First-principles data

transition-state theory on ωB97M-V//r2SCAN+rVV10 gives the reaction O-H* + ZrCl4 → O-ZrCl3* + HCl at a full inhibitor layer of (dimethylamino)trimethylsilane (bound by SiMe3(NMe2) + H* → SiC3H9* + C2H7N; 2.8 per nm²), less one molecule per cell, on amorphous SiO2 with 4.1 OH per nm² (1.45 nm² cell, gas at 10 Pa) (remark: not checked against measurements; one patch of a glass that a learned potential made; the slab has a lower form; with estimated vibrations) an Arrhenius activation energy of the reaction from the adsorbed state at 250 °C of 0.81 eV, a log k (base 10, k in s⁻¹) for the surface reaction from the adsorbed state at 250 °C of 5.3, a log10(k_rev/s⁻¹) at 250 °C of 9.9, an Arrhenius desorption energy E_des of the gaseous product, T = 250 °C of 0.38 eV, a lg(k_des/s⁻¹) for gaseous product desorption, T = 250 °C of 11.9 and a log10 of the reactive sticking probability at 250 °C of -1.7.
transition-state theory on rev-vdW-DF2//r2SCAN+rVV10 predicts that the reaction acetone → C3H5O* + H* (by C-H scission) on bare Mo(110) (1.12 nm² cell, gas at 10 Pa) (remark: this method missed its lab check on sticking probabilities; the adsorbed molecule has a nearly broken bond) has an Arrhenius activation energy of the reaction from the adsorbed state at 250 °C of 0.31 eV and a log k (base 10, k in s⁻¹) for the surface reaction from the adsorbed state at 250 °C of 9.8.
transition-state theory on r2SCAN+rVV10 gives the reaction O-H* + HfCp2Cl2 → O-Hf(C5H5)Cl2* + CpH (HfCp2Cl2 = dichlorobis(cyclopentadienyl)hafnium) on hydroxylated m-ZrO2(-111), bridging OH coverage 4.5 nm⁻² (1.33 nm² supercell, gas pressure 10 Pa) (remark: this method missed its lab check on sticking probabilities; a higher saddle may lie on the way; a lower path may exist; includes a rearrangement of the surface; other bonds change too; with estimated vibrations) an Arrhenius activation energy of the reaction from the adsorbed state at 250 °C of 1.09 eV, a log10 of the frequency factor for reaction of the adsorbed molecule in s⁻¹ at 250 °C of 12.3 and a log k (base 10, k in s⁻¹) for the surface reaction from the adsorbed state at 250 °C of 1.8.
transition-state theory on optB88-vdW//r2SCAN+rVV10 predicts that the reaction Hf(NMe2)4 → C8H23HfN4* + H* (by C-H scission; Hf(NMe2)4 = tetrakis(dimethylamido)hafnium) at a full inhibitor layer of bis(dimethylamino)dimethylsilane (bound by SiMe2(NMe2)2 → SiC6H17N2* + ½ H2; 1.9 per nm²) on bare Ru(0001) surface (1.57 nm² supercell, gas pressure 10 Pa) (remark: not checked against measurements; the inhibitors move aside, over an unknown barrier; with estimated vibrations) has an Arrhenius activation energy of the reaction from the adsorbed state at 250 °C of 1.22 eV, a log k (base 10, k in s⁻¹) for the surface reaction from the adsorbed state at 250 °C of -3.1, a log10(k_rev/s⁻¹) at 250 °C of 6.6 and a log10 of the reactive sticking probability at 250 °C of -14.8.
transition-state theory on HSE06-D3(BJ)//r2SCAN+rVV10 predicts that the reaction [C2H5O]* + Ru(tmm)(CO)3 → [C2H5O]Ru(tmm)(CO)2* + CO (Ru(tmm)(CO)3 = tricarbonyl(trimethylenemethane)ruthenium) at a full inhibitor layer of ethanol (bound by EtOH + OH* → C2H5O* + H2O; 4.1 per nm²), less one molecule per cell, on a-TiO2 with an OH site density of 4.1 sites/nm² (1.46 nm² supercell, gas pressure 10 Pa) (remark: not checked against measurements; an unconfirmed saddle; one patch of a glass that a learned potential made; with estimated vibrations) has an Arrhenius activation energy of the reaction from the adsorbed state at 250 °C of 1.70 eV, a log k (base 10, k in s⁻¹) for the surface reaction from the adsorbed state at 250 °C of -3.9, a log10(k_rev/s⁻¹) at 250 °C of 5.7 and a log10 of the reactive sticking probability at 250 °C of -15.3.
transition-state theory on r2SCAN+rVV10 gives the reaction HfCp(OMe)3 → C8H13HfO3* + H* (by C-H scission; HfCp(OMe)3 = (cyclopentadienyl)trimethoxohafnium) at a full inhibitor layer of aniline (bound by aniline → C6H6N* + ½ H2; 2.0 per nm²), less one molecule per cell, on bare W(110) surface (1.48 nm² supercell, gas pressure 10 Pa) (remark: not checked against measurements; with estimated vibrations) an Arrhenius activation energy of the reaction from the adsorbed state at 250 °C of 0.60 eV, a log10 of the frequency factor for reaction of the adsorbed molecule in s⁻¹ at 250 °C of 13.1, a log k (base 10, k in s⁻¹) for the surface reaction from the adsorbed state at 250 °C of 7.3, a log10(k_rev/s⁻¹) at 250 °C of 2.7 and a log10 of the reactive sticking probability at 250 °C of 0.0.
transition-state theory on HSE06-D3(BJ)//r2SCAN+rVV10 predicts that the reaction N-H* + HfCl4 → N-HfCl3* + HCl at a full inhibitor layer of trichloro(propyl)silane (bound by Si(nPr)Cl3 + H* → SiC3H7Cl2* + HCl; 2.6 per nm²) on a-Si3N4 slab terminated by NH2 (4.3 nm⁻²) and NH (4.3 nm⁻²) (1.16 nm² supercell, gas pressure 10 Pa) (remark: not checked against measurements; an unconfirmed saddle; its edge-sharing tetrahedra may be unusually reactive; one patch of a glass that a learned potential made; the slab has a lower form; with estimated vibrations) has an Arrhenius activation energy of the reaction from the adsorbed state at 250 °C of 1.95 eV, a log k (base 10, k in s⁻¹) for the surface reaction from the adsorbed state at 250 °C of -5.7, a log10(k_rev/s⁻¹) at 250 °C of 3.4 and a log10 of the reactive sticking probability at 250 °C of -17.2.
transition-state theory on optB88-vdW//r2SCAN+rVV10 predicts that the reaction O-H* + Ru(EtCp)2 → O-Ru(EtCp)* + EtCpH (Ru(EtCp)2 = bis(ethylcyclopentadienyl)ruthenium) on TiN(111) with a full monolayer of O at the next-layer N lattice sites and 1/3 ML H bonded to O (0.93 nm² supercell, gas pressure 10 Pa) (remark: r2SCAN+rVV10 missed its lab check on sticking probabilities; a higher saddle may lie on the way; crowded by its periodic images; the path was followed in a higher electronic state; the saddle covers only part of the step) has an Arrhenius activation energy of the reaction from the adsorbed state at 250 °C of 1.96 eV, a log k (base 10, k in s⁻¹) for the surface reaction from the adsorbed state at 250 °C of -5.9, a log10(k_rev/s⁻¹) at 250 °C of 9.8 and a log10 of the reactive sticking probability at 250 °C of -10.8.